compound, system, functional, remark, result
"methylated amorphous SiO2 (a model of SiOCH), with 2.8 Si-CH3 and 1.4 OH per nm²", "reaction O-H* + Ir(MeCp)(chd) → O-Ir(chd)* + MeCpH (Ir(MeCp)(chd) = (1,3-cyclohexadiene)(methylcyclopentadienyl)iridium), 1.45 nm² cell, gas at 10 Pa", transition-state theory on ωB97M-V//r²SCAN+rVV10, not checked against measurements; one patch of a glass that a learned potential made; the slab may have a lower form, Arrhenius activation energy for desorption of the gaseous product at 250 °C 1.20 eV; log10 of the desorption rate constant of the gaseous product in s⁻¹ at 250 °C 6.8
wurtzite CoO(0001) with 5.7 bridging OH per nm² (a model of native cobalt oxide), "reaction C3H9OSi* + H2O → C3H10OSi + OH* at a full inhibitor layer of (dimethylamino)trimethylsilane (bound by SiMe3(NMe2) + H* → SiC3H9* + C2H7N; 2.8 per nm²), cell footprint 1.40 nm², gas pressure set to 10 Pa", transition-state theory on HSE06-D3(BJ)//r²SCAN+rVV10, r2SCAN+rVV10 missed its lab check on layers' densities and losses, Arrhenius activation energy for desorption of the gaseous product at 250 °C 1.02 eV; log10 of the desorption rate constant of the gaseous product in s⁻¹ at 250 °C 9.0
amorphous HfO2 with 6.7 F per nm², "reaction [C6H6N]H* + Ru(EtCp)2 → [C6H6N]Ru(EtCp)* + EtCpH (Ru(EtCp)2 = bis(ethylcyclopentadienyl)ruthenium) at a full inhibitor layer of aniline (bound by aniline → aniline*; 3.3 per nm²), less one molecule per cell,, 1.19 nm² cell, gas at 10 Pa", transition-state theory on ωB97M-V//r²SCAN+rVV10, not checked against measurements; one patch of a glass that a learned potential made; other bonds change too; the slab has a lower form; with estimated vibrations, Arrhenius activation energy for desorption of the gaseous product at 250 °C 0.85 eV; log10 of the desorption rate constant of the gaseous product in s⁻¹ at 250 °C 10.1
"Mo native oxide, modeled as a-MoO3 with 4.1 OH/nm²", "reaction [C2H5O]* + HfCl4 → Cl* + [C2H5O]HfCl3 at a full inhibitor layer of ethanol (bound by EtOH + OH* → C2H5O* + H2O; 3.4 per nm²), cell footprint 1.46 nm², gas pressure set to 10 Pa", transition-state theory on ωB97M-V//r²SCAN+rVV10, not checked against measurements; one patch of a glass that a learned potential made; with estimated vibrations, Arrhenius activation energy for desorption of the gaseous product at 250 °C 1.01 eV; log10 of the desorption rate constant of the gaseous product in s⁻¹ at 250 °C 9.9
bare Cu(100), "reaction [C4H9S]* + HfCl4 → Cl* + [C4H9S]HfCl3 at a full inhibitor layer of butanethiol (bound by BuSH → C4H9S* + ½ H2; 5.9 per nm²), less one molecule per cell,, 1.01 nm² cell, gas at 10 Pa", transition-state theory on r²SCAN+rVV10, not checked against measurements; the reference layer relaxed to a lower form; with estimated vibrations, Arrhenius activation energy for desorption of the gaseous product at 250 °C 0.87 eV; log10 of the product desorption prefactor in s⁻¹ (250 °C) 19.1; log10 of the desorption rate constant of the gaseous product in s⁻¹ at 250 °C 10.7
"Si(100)-(2×1), with one H on each dimer atom, carrying the product of Si-H* + MoCp2H2 → Si-MoH2(C5H5)* + CpH", "reaction MoH2(C5H5)* + H2 → MoH3* + CpH, cell footprint 1.18 nm², gas pressure set to 10 Pa", transition-state theory on rev-vdW-DF2//r²SCAN+rVV10, not checked against measurements; the precursor's own reaction is doubtful, Arrhenius activation energy for desorption of the gaseous product at 250 °C 2.64 eV; log10 of the desorption rate constant of the gaseous product in s⁻¹ at 250 °C -7.3
amorphous Al2O3 bearing 7.2 fluorine atoms per square nanometer, "reaction [C6H6N]H* + Hf(NMe2)4 → [C6H6N]Hf(NMe2)3* + HNMe2 (Hf(NMe2)4 = tetrakis(dimethylamido)hafnium) at a full inhibitor layer of aniline (bound by aniline → aniline*; 0.9 per nm²), cell footprint 1.11 nm², gas pressure set to 10 Pa", transition-state theory on optB88-vdW//r²SCAN+rVV10, not checked against measurements; one patch of a glass that a learned potential made; the slab has a lower form; with estimated vibrations, Arrhenius activation energy for desorption of the gaseous product at 250 °C 1.00 eV; log10 of the desorption rate constant of the gaseous product in s⁻¹ at 250 °C 6.6